According to TASK on r²SCAN geometries, cubic SrTiO3 (Pm-3m) with Cl on 2.08% of the O sites (1.0×10²¹ cm⁻³) (periodic array of neutral dopants, at the undoped r2SCAN lattice, no spin-orbit coupling) (remark: not checked against measurements; forms that distort the whole host were lower) has a height of the Fermi level above the conduction band bottom in the undoped crystal with the same free-electron density and a uniform neutralising background of 0.140 eV.

According to LAK on r²SCAN geometries, zirconium-doped InAs (F-43m) with a dopant concentration of 5.6×10²⁰ atoms/cm³ (3.12% of the indium replaced) (periodic array of neutral dopants, at the undoped r2SCAN+rVV10 lattice, site symmetry 222, no spin-orbit coupling) (remark: not checked against measurements; another form is close in energy, and other methods may prefer it; the band is ill-defined, so it's taken as rigid; dopant states pin the Fermi level, so the carrier count is an estimate) has a Fermi energy EF above the conduction-band minimum (CBM) of 0.354 eV.

At the LAK on r²SCAN geometries level, I-doped SnO2 (P42/mnm, 1.04% of O sites substituted, 5.7×10²⁰ cm⁻³) (dopants neutral and periodically arranged, cell fixed at undoped r2SCAN, Wyckoff site symmetry m, no SOC) (remark: not checked against measurements; another form is close in energy, and other methods may prefer it) shows an EF relative to the CB edge (undoped host, rigid bands, equal number of added electrons) of 0.861 eV and a Fermi-level density of states N(EF) for the same number of electrons in rigid host bands of 1.2e+21 per eV per cm³.

According to LAK on r²SCAN geometries, MgZnO2 in space group Pmc2₁ doped to 2.6×10²¹ cm⁻³ with Si on the Mg sublattice (12.5% of sites) (non-SOC calculation, ordered alloy host at its undoped r2SCAN lattice constants, periodic neutral impurity array) (remark: not checked against measurements) has a height of the Fermi level above the conduction band bottom in the undoped crystal with the same free-electron density and a uniform neutralising background of 2.200 eV.

According to r²SCAN, P4̅m2 InAlP2 with Se at 3.4×10²⁰ cm⁻³ on 1.56% of P sites (non-SOC calculation, ordered alloy host at its undoped r2SCAN lattice constants, periodic neutral impurity array) (remark: not checked against measurements; the sampled k-points may miss some valleys) has a height of the Fermi level above the conduction band bottom in the undoped crystal with the same free-electron density and a uniform neutralising background of 0.182 eV.

According to LAK on r²SCAN geometries, Zn2SnO4 (P4122) doped with F on 1.56% of the O sites (7.7×10²⁰ cm⁻³) (neutral dopants in a periodic supercell, site with 3 Zn and 1 Sn neighbours, lattice fixed at the undoped host's r2SCAN values, site symmetry 1, without spin-orbit coupling) (remark: not checked against measurements; another form is close in energy, and other methods may prefer it) has a height of the Fermi level above the conduction band bottom in the undoped crystal with the same free-electron density and a uniform neutralising background of 0.947 eV.

According to TASK on r²SCAN geometries, selenium-doped InSb (F-43m) with a dopant concentration of 4.5×10²⁰ atoms/cm³ (3.12% of the antimony replaced) (periodic doping, neutral charge state, lattice vectors held at pristine r2SCAN+rVV10 values, SOC off) (remark: not checked against measurements; the sampled k-points may miss some valleys) has a height of the Fermi level above the conduction band bottom in the undoped crystal with the same free-electron density and a uniform neutralising background of 0.991 eV.

At the TASK on r²SCAN geometries level, AlAs (F-43m) with Te on 1.56% of the As sites (3.4×10²⁰ cm⁻³) (periodic array of neutral dopants, at the undoped r2SCAN lattice, no spin-orbit coupling) (remark: not checked against measurements) shows an EF relative to the CB edge (undoped host, rigid bands, equal number of added electrons) of 0.231 eV and a Fermi-level density of states N(EF) for the same number of electrons in rigid host bands of 2.4e+21 per eV per cm³.

According to LAK on r²SCAN geometries, anatase TiO2:Cl (I41/amd) with Cl_O on 3.12% of O sites, 1.8×10²¹ cm⁻³ (dopants neutral and periodically arranged, cell fixed at undoped r2SCAN, Wyckoff site symmetry m, no SOC) (remark: not checked against measurements; the Fermi level is uncertain) has a Fermi energy EF above the conduction-band minimum (CBM) of 0.412 eV.

According to LAK on r²SCAN geometries, wurtzite CdS (P63mc) with an Ga-for-Cd substitution level of 2.78%, 5.5×10²⁰ per cm³ (periodic doping, neutral charge state, lattice vectors held at pristine r2SCAN+rVV10 values, SOC off) (remark: not checked against measurements) has a height of the Fermi level above the conduction band bottom in the undoped crystal with the same free-electron density and a uniform neutralising background of 0.887 eV.

According to r²SCAN, ZnO (P63mc) with V on 1.39% of the Zn sites (5.9×10²⁰ cm⁻³) (periodic array of neutral dopants, at the undoped r2SCAN lattice, no spin-orbit coupling) (remark: not checked against measurements) has an EF relative to the CB edge (undoped host, rigid bands, equal number of added electrons) of 0.869 eV and a Fermi-level density of states N(EF) for the same number of electrons in rigid host bands of 1.4e+21 per eV per cm³.

According to TASK on r²SCAN geometries, Zn2SnO4 (P4122) with Zr on 6.25% of the Zn sites (1.5×10²¹ cm⁻³) (periodic array of neutral dopants, site beside 6 O, at the undoped r2SCAN lattice, site symmetry 2, no spin-orbit coupling) (remark: not checked against measurements; another form is close in energy, and other methods may prefer it) has an EF relative to the CB edge (undoped host, rigid bands, equal number of added electrons) of 1.801 eV and a Fermi-level density of states N(EF) for the same number of electrons in rigid host bands of 3.8e+21 per eV per cm³.

According to HSE06 on r²SCAN geometries, InN:Sn (P63mc, [Sn] = 2.0×10²¹ cm⁻³, 6.25% of In sites) (periodic dopants in the neutral charge state, lattice vectors of the r2SCAN-relaxed undoped host, spin-orbit effects omitted) (remark: not checked against measurements) has an EF relative to the CB edge (undoped host, rigid bands, equal number of added electrons) of 2.099 eV and a Fermi-level density of states N(EF) for the same number of electrons in rigid host bands of 2.7e+21 per eV per cm³.

At the LAK on r²SCAN geometries level, tin-doped GaP (F-43m) with a dopant concentration of 7.7×10²⁰ atoms/cm³ (3.12% of the gallium replaced) (periodic dopants in the neutral charge state, lattice vectors of the r2SCAN-relaxed undoped host, spin-orbit effects omitted) (remark: not checked against measurements) shows an EF relative to the CB edge (undoped host, rigid bands, equal number of added electrons) of 0.212 eV and a Fermi-level density of states N(EF) for the same number of electrons in rigid host bands of 5.9e+21 per eV per cm³.

According to HSE06 on r²SCAN geometries, BP (F-43m) with Sn on 6.25% of the B sites (2.7×10²¹ cm⁻³) (periodic array of neutral dopants, at the undoped r2SCAN lattice, no spin-orbit coupling) (remark: not checked against measurements) has an EF relative to the CB edge (undoped host, rigid bands, equal number of added electrons) of 0.476 eV and a Fermi-level density of states N(EF) for the same number of electrons in rigid host bands of 9.5e+21 per eV per cm³.

At the TASK on r²SCAN geometries level, chlorine-doped cubic ZnS (space group F-43m), 1.56% S-site substitution, 4.0×10²⁰ cm⁻³ (periodic dopants in the neutral charge state, lattice vectors of the r2SCAN-relaxed undoped host, spin-orbit effects omitted) (remark: not checked against measurements) shows a height of the Fermi level above the conduction band bottom in the undoped crystal with the same free-electron density and a uniform neutralising background of 0.641 eV.

At the LAK on r²SCAN geometries level, Zn2SnO4 (P4122), with 12.5% of Zn replaced by Ti (3.1 × 10^21 cm^-3) (charge-neutral periodic doping, site bonded to 6 oxygen atoms, cell fixed to the undoped r2SCAN lattice, no spin-orbit interaction) (remark: not checked against measurements; the band is ill-defined, so it's taken as rigid; the Fermi level is uncertain; dopant states pin the Fermi level, so the carrier count is an estimate) shows a Fermi energy EF above the conduction-band minimum (CBM) of 1.761 eV.

According to LAK on r²SCAN geometries, GaAlAs2 (P-4m2) with a substitutional S concentration of 6.8×10²⁰/cm³ (3.12% of As lattice sites) (non-SOC calculation, ordered alloy host at its undoped r2SCAN lattice constants, periodic neutral impurity array) (remark: not checked against measurements; the sampled k-points may miss some valleys) has a height of the Fermi level above the conduction band bottom in the undoped crystal with the same free-electron density and a uniform neutralising background of 0.388 eV.